platinum solute at the Σ11[1-10](113) symmetrical tilt grain boundary in face-centered cubic iridium, area per solute atom of 0.86 nm²
functional: r2SCAN
remark: this method missed its lab check
impurity segregation energy from substitutional solution in bulk iridium, energetically most favourable site (negative if bound): -0.18 eV